Calculated properties

We ran r2SCAN + dilute-defect thermodynamics on RhSi [Pnma, orthorhombic] (Rh excess of 0.2 at.%) (remark: this method missed its lab check on diffusion in compounds; a lower path may exist) and found that its apparent activation energy for diffusion parallel to c by the Rh vacancy mechanism at 300 °C, formation and migration energies combined is 7.15 eV, its Ea = E_f + Em for diffusion along [001] mediated by Rh antisite-vacancy pairs at 300 °C, effective value is 1.54 eV, its Ea = E_f + Em for diffusion along [001] mediated by Si antisite-vacancy pairs at 300 °C, effective value is 12.25 eV, its effective diffusion activation energy parallel to c at 300 °C, divacancy mechanism, including formation and migration terms is 5.55 eV and its Q_eff (Rh interstitial, ∥ c, 300 °C), formation plus migration is 3.69 eV.